{"formula": "SnMg2GeAs4", "sg": "I-4", "case": "on the lattice of Cd2SnGeAs4", "xc": "LDA", "theoretical band gap [eV]": 0.37}
{"formula": "wurtzite BeTe", "sg": "P63mc", "case": "-0.75% biaxial strain in the (11-20) plane", "xc": "WC", "theoretical band gap [eV]": 1.99, "measured": "unstrained BeTe (F-43m): band gap = 2.8 eV"}
{"formula": "ZnSiN2", "sg": "P3m1", "case": "at 6 GPa", "xc": "GLLB-SC", "theoretical band gap [eV]": 2.14}
{"formula": "IrAuSe2", "sg": "R-3m", "xc": "HSE06", "theoretical band gap [eV]": 1.57}